Simulation summary

r²SCAN with half a core hole gives an O atom (neighbours Ga at 1.96 Å (which has 5 O), In at 2.16 Å (6 O), In at 2.21 Å (6 O), In at 2.26 Å (5 O)) in a-InGaZnO4 cooled at a rate of 3 × 10¹² K/s (defect-free, quenched sample 6, 1 eV broadening, energy scale calibrated to ZnO's measured peak) (remark: such values missed their lab check; a learned potential made the glass) an onset of the O K-edge absorption (where the cross-section reaches 0.25 Mb) of 531.98 eV, a centroid of the O K-edge absorption (over 528 to 548 eV) of 538.66 eV, a peak energy of the O K-edge absorption (1st of 3 peaks) of 533.9 eV, a peak energy of the O K-edge absorption (2nd of 3 peaks) of 537.2 eV and a peak energy of the O K-edge absorption (3rd of 3 peaks) of 541.6 eV.
LAK with a full core hole on r²SCAN geometries predicts that an O atom (neighbours Ga at 1.87 Å (which has 4 O), Ga at 1.88 Å (5 O), Ga at 1.91 Å (5 O)) in amorphous oxide of In and Ga in the atomic ratio 1:5 (defect-free, quenched sample 7, 1 eV broadening, energy scale calibrated to ZnO's measured peak) (remark: such values missed their lab check; a learned potential made the glass) has an onset of the O K-edge absorption (where the cross-section reaches 0.25 Mb) of 532.75 eV, a centroid of the O K-edge absorption (over 528 to 548 eV) of 538.94 eV, a peak energy of the O K-edge absorption (1st of 3 peaks) of 534.6 eV, a peak energy of the O K-edge absorption (2nd of 3 peaks) of 541.5 eV and a peak energy of the O K-edge absorption (3rd of 3 peaks) of 544.5 eV.
LAK with a full core hole on r²SCAN geometries predicts that an O atom (neighbours Ga at 1.89 Å (which has 5 O), Ga at 2.07 Å (5 O), In at 2.09 Å (5 O), In at 2.22 Å (6 O); 3.97 Å from the defect) at an O vacancy (charge +2; the missing O was bonded to 2 In and 1 Ga; nearest metals Ga at 2.1 Å, In at 2.4 Å, In at 2.7 Å, Ga at 3.0 Å and Ga at 3.4 Å) in amorphous oxide of In and Ga in the atomic ratio 1:2 (1 eV broadening, energy scale calibrated to ZnO's measured peak) (remark: such values missed their lab check; a learned potential made the glass) has an onset of the O K-edge absorption (where the cross-section reaches 0.25 Mb) of 531.93 eV, a centroid of the O K-edge absorption (over 528 to 548 eV) of 539.15 eV, a peak energy of the O K-edge absorption (1st of 4 peaks) of 534.5 eV, a peak energy of the O K-edge absorption (2nd of 4 peaks) of 539.8 eV, a peak energy of the O K-edge absorption (3rd of 4 peaks) of 541.7 eV and a peak energy of the O K-edge absorption (4th of 4 peaks) of 546.7 eV.
LAK with a full core hole on r²SCAN geometries gives an O atom (neighbours Ga at 1.86 Å (which has 5 O), Zn at 1.96 Å (5 O), Zn at 1.97 Å (4 O), Ga at 2.14 Å (5 O)) in amorphous oxide of Ga and Zn in the atomic ratio 5:1 (defect-free, quenched sample 1, 1 eV broadening, energy scale calibrated to ZnO's measured peak) (remark: such values missed their lab check; a learned potential made the glass) an onset of the O K-edge absorption (where the cross-section reaches 0.25 Mb) of 532.56 eV, a centroid of the O K-edge absorption (over 528 to 548 eV) of 539.37 eV, a peak energy of the O K-edge absorption (1st of 3 peaks) of 534.6 eV, a peak energy of the O K-edge absorption (2nd of 3 peaks) of 539.4 eV and a peak energy of the O K-edge absorption (3rd of 3 peaks) of 541.5 eV.
LAK with a full core hole on r²SCAN geometries predicts that an O atom (neighbours In at 2.14 Å (which has 5 O), In at 2.17 Å (6 O), In at 2.19 Å (5 O), In at 2.25 Å (5 O); 2.91 Å from the defect) at an O vacancy (charge +2; the missing O was bonded to 2 In and 2 Zn; nearest metals Zn at 2.0 Å, In at 2.2 Å, Zn at 2.3 Å, In at 2.4 Å and In at 3.6 Å) in amorphous oxide of In and Zn in the atomic ratio 2:1 (1 eV broadening, energy scale calibrated to ZnO's measured peak) (remark: such values missed their lab check; a learned potential made the glass; includes a lasting rearrangement of the glass) has an onset of the O K-edge absorption (where the cross-section reaches 0.25 Mb) of 531.56 eV, a centroid of the O K-edge absorption (over 528 to 548 eV) of 538.27 eV, a peak energy of the O K-edge absorption (1st of 4 peaks) of 532.8 eV, a peak energy of the O K-edge absorption (2nd of 4 peaks) of 536.5 eV, a peak energy of the O K-edge absorption (3rd of 4 peaks) of 540.5 eV and a peak energy of the O K-edge absorption (4th of 4 peaks) of 544.2 eV.
LAK with a full core hole on r²SCAN geometries gives an O atom (neighbours Ga at 1.84 Å (which has 5 O), Ga at 1.88 Å (4 O), Zn at 1.96 Å (4 O)) in amorphous oxide of Ga and Zn in the atomic ratio 1:1 (defect-free, quenched sample 3, 1 eV broadening, energy scale calibrated to ZnO's measured peak) (remark: such values missed their lab check; a learned potential made the glass) an onset of the O K-edge absorption (where the cross-section reaches 0.25 Mb) of 531.96 eV, a centroid of the O K-edge absorption (over 528 to 548 eV) of 539.13 eV, a peak energy of the O K-edge absorption (1st of 4 peaks) of 534.8 eV, a peak energy of the O K-edge absorption (2nd of 4 peaks) of 538.2 eV, a peak energy of the O K-edge absorption (3rd of 4 peaks) of 541.7 eV and a peak energy of the O K-edge absorption (4th of 4 peaks) of 547.1 eV.
r²SCAN with half a core hole gives an O atom (neighbours In at 2.13 Å (which has 6 O), In at 2.14 Å (5 O), In at 2.16 Å (6 O)) in amorphous oxide of In and Ga in the atomic ratio 1:1 (defect-free, quenched sample 5, 1 eV broadening, energy scale calibrated to ZnO's measured peak) (remark: such values missed their lab check; a learned potential made the glass) an onset of the O K-edge absorption (where the cross-section reaches 0.25 Mb) of 531.21 eV, a centroid of the O K-edge absorption (over 528 to 548 eV) of 538.23 eV, a peak energy of the O K-edge absorption (1st of 3 peaks) of 533.3 eV, a peak energy of the O K-edge absorption (2nd of 3 peaks) of 538.2 eV and a peak energy of the O K-edge absorption (3rd of 3 peaks) of 540.2 eV.
r²SCAN with a full core hole gives an O atom (neighbours In at 2.02 Å (which has 4 O), In at 2.07 Å (5 O), In at 2.19 Å (5 O); 2.58 Å from the defect) at an O vacancy (charge +2; the missing O was bonded to 4 In; nearest metals In at 2.3 Å, In at 2.5 Å, In at 2.6 Å, In at 2.9 Å and In at 3.2 Å) in amorphous mixed oxide of indium, gallium and zinc in the atomic proportions 3:2:1 (1 eV broadening, energy scale calibrated to ZnO's measured peak) (remark: such values missed their lab check; a learned potential made the glass) an onset of the O K-edge absorption (where the cross-section reaches 0.25 Mb) of 530.54 eV, a centroid of the O K-edge absorption (over 528 to 548 eV) of 538.12 eV, a peak energy of the O K-edge absorption (1st of 3 peaks) of 532.3 eV, a peak energy of the O K-edge absorption (2nd of 3 peaks) of 536.3 eV and a peak energy of the O K-edge absorption (3rd of 3 peaks) of 540.6 eV.
r²SCAN with a full core hole predicts that an O atom (of a hydroxyl; neighbours Zn at 1.94 Å (which has 4 O), Zn at 2.05 Å (4 O), Zn at 2.07 Å (4 O); H at 1.003 Å; 1.0 Å from the defect) at interstitial H (charge +1; as a hydroxyl; nearest metals Zn at 2.4 Å, Zn at 2.4 Å, Zn at 2.6 Å, Zn at 2.8 Å and Zn at 2.8 Å) in amorphous oxide of Ga and Zn in the atomic ratio 1:5 (1 eV broadening, energy scale calibrated to ZnO's measured peak) (remark: such values missed their lab check; a learned potential made the glass; includes a lasting rearrangement of the glass) has an onset of the O K-edge absorption (where the cross-section reaches 0.25 Mb) of 533.85 eV, a centroid of the O K-edge absorption (over 528 to 548 eV) of 539.53 eV and a peak energy of the O K-edge absorption (the only peak) of 539.2 eV.
LAK with a full core hole on r²SCAN geometries gives an O atom (neighbours Ga at 1.84 Å (which has 4 O), In at 2.10 Å (5 O), In at 2.11 Å (5 O)) in amorphous oxide of In and Ga in the atomic ratio 2:1 (defect-free, quenched sample 8, 1 eV broadening, energy scale calibrated to ZnO's measured peak) (remark: such values missed their lab check; a learned potential made the glass) an onset of the O K-edge absorption (where the cross-section reaches 0.25 Mb) of 532.12 eV, a centroid of the O K-edge absorption (over 528 to 548 eV) of 538.36 eV, a peak energy of the O K-edge absorption (1st of 3 peaks) of 533.9 eV, a peak energy of the O K-edge absorption (2nd of 3 peaks) of 535.3 eV and a peak energy of the O K-edge absorption (3rd of 3 peaks) of 543.2 eV.